[r²SCAN] hexagonal silicon carbide (space group P-6m2): bulk modulus B0 = 204 GPa; vs observed: SiC (cubic, F-43m): bulk modulus = 225 GPa
[revTPSS] tetragonal AlVSi2S2 (space group P4mm): DOS near EF (about ±0.2 eV) = 0.586 states/eV per atom